the aqueous conversion of [PbF2(H2O)] (distorted trigonal pyramidal, singlet) to [PbF2] (bent, singlet) (mass-balanced with liquid-phase water) was studied in LC-ωPBE-D3(BJ)/SMD//B3LYP-D4 with no outer waters (remark: not checked against measurements), where its ΔG°(25 °C) equals 4.3 kJ mol⁻¹.
Al on Ga's site next to interstitial F in InGaZnO4 (P2/m) (Ga and Zn ordered in rows, charge +2, spin 3/2, about C1 symmetry, nucleus: Zn with 4 O at 1.94 to 2.00 Å, 4.23 Å from the atom with the most spin) was studied in r²SCAN on HSE06 geometries, where its ⁶⁷Zn quadrupolar coupling constant C_Q equals -5.77 MHz and its integrated spin magnetization in the atom's Voronoi volume equals 0.013 electrons.